DFT results

compound, symmetry, system, experiment, theory, remark, result
MnP-type NiSi, Pnma, "(100) surface, 10.1 Å film", -, PBEsol, -, density of states within about 0.2 eV of the Fermi energy 0.421 states/eV per atom
trigonal ordered Mg0.5Cd0.25Zn0.25O, P3m1, "neutral magnesium vacancy defect (site 2 of 2), 32-atom host supercell, chemical potentials taken from the elemental phases", -, PW91, doubtful: it includes the strain energy of another functional's geometry, defect formation energy 8.46 eV
tetragonal Ta2Si3C5, I-4m2, "nitrogen on the carbon site (site 2 of 3), 20% N substitution", -, LDA, -, density of states within about 0.4 eV of the Fermi energy 0.487 states/eV per atom
α-LiH2N, -, "neutral lithium vacancy defect (14-fold site), cell size N_atoms = 32", -, HSE06, -, theoretical largest energy gap near the Fermi level 3.566 eV; theoretical electronic gap between occupied and empty levels 0.000 eV; net spin magnetic moment per cell 1 μB; highest spin moment of any atom 0.196 μB
monoclinic ordered Hg0.25Zn0.75Te0.25Se0.75, Cm, -, -, PBEsol, -, harmonic average of the effective mass of holes over crystal directions 0.151 m0; alloy formation enthalpy from the Cm parent compounds HgZn3Se4 and HgZn3Te4 14.54 meV per atom
Fe2LaP2, -, "thin (101)-oriented layer, thickness t ≈ 7 Å (ordered-cell indices)", -, PW91, doubtful, density of states within about 0.2 eV of the Fermi energy 1.070 states/eV per atom
rock-salt RbH, Fm-3m, "(110) surface, 6.3 Å film", -, HSE06@PBE, -, E_vac − E_VBM 3.77 eV
rhombohedral Ru3AlLa2, R-3m, -, -, PBE, -, density of states within about 0.4 eV of the Fermi energy 1.080 states/eV per atom; alloy formation enthalpy from the Fd-3m parent compounds LaRu2 and LaAl2 -107.2 meV per atom
FeB-type titanium monoboride, -, "(0 1 0)-oriented surface, 4.6 Å thin film", -, PBEsol, -, γ_surf 3.45 J m-2
InYSSe2, -, isolated sheet, -, r²SCAN, doubtful, CBM depth below vacuum 5.22 eV
orthorhombic antimony(III) selenide (Sb2Se3), Pnma, "isolated sheet, 2 layers thick", Sb2Se3 (Pnma): electron affinity 4.15 eV, HSE03, -, CBM depth below vacuum 4.18 eV
rutile MnF2, P42/mnm, "Cr substituting for Mn, 1 in 8", "undoped MnF2 (rutile, P42/mnm): band gap 9.0 eV", PBEsol, doubtful, theoretical largest energy gap near the Fermi level 0.781 eV
trigonal YLa5O9, P3m1, "neutral oxygen vacancy defect (site 2 of 9), cell size N_atoms = 45", -, PBE, -, average outward breathing displacement of the defect's nearest neighbours 0.053 Å; maximum host-atom displacement 0.092 Å
monoclinic NbBiLi2O6, C2/m, -, -, SevenNet-0 (machine-learned potential), -, maximum zone-centre phonon frequency ω_max of the modelled cell 709.7 cm⁻¹
monoclinic W7Ti, P2/m, "neutral tungsten vacancy defect (site 3 of 4), Ti-rich case, periodic cell with 32 atoms", -, PET-OMat-S (machine-learned potential), -, defect formation energy 3.62 eV
InGa3PAs2Sb, Pmm2, -, -, PBEsol, -, density 5.266 g/cm³; mean NN distance 2.445 Å; a-axis length 4.124 Å; b 8.226 Å; c-axis length 5.824 Å; average distance between In and its 4 nearest neighbours 2.591 Å